Computed values

## In3GaTe4 [#121]
HSEsol results
computed band gap: 0.00 eV

## LaYTa2O8 [#3], +2.4% (001) biaxial strain
DFT-PBE results
lattice constant a: 5.367 Å
lattice constant b: 5.806 Å
lattice constant c: 5.335 Å
density: 7.210 g/cm³
mean distance to the nearest neighbour: 2.012 Å
shortest distance from Ta to its first shell of neighbours: 1.896 Å

## BePdF6 [R-3], -1.2% biaxial strain in the (0001) plane
DFT-PBE results
lattice constant a: 4.757 Å
lattice constant c: 12.82 Å
density: 4.548 g/cm³
mean distance to the nearest neighbour: 1.789 Å
shortest distance from Be to its first shell of neighbours: 1.766 Å
longest distance from Be to its first shell of neighbours: 1.766 Å

## LaIn2N3 [#164]
DFT-PBE results
remark: without LO-TO splitting
highest zone-center phonon: 507 cm-1

## PdNiSn2 [#164]
SevenNet-0 (machine-learned potential) results
remark: without LO-TO splitting
highest zone-center phonon: 189 cm-1

## VMoSe2Te2 [#156]
vdW-DF-cx results
density of states within about 0.2 eV of the Fermi level: 0.256 states/eV per atom
spin polarisation near the Fermi level: -41.16 %
largest spin moment on one atom: 0.938 μB

## Hf4TiSe10, 2D sheet, biaxial in-plane strain ε = +1%
DFT-r2SCAN results
electron affinity: 5.36 eV

## BaPbAsI [Pmm2]
revTPSS results
remark: doubtful: it includes the strain energy of another functional's geometry
formation energy: -0.68 eV/atom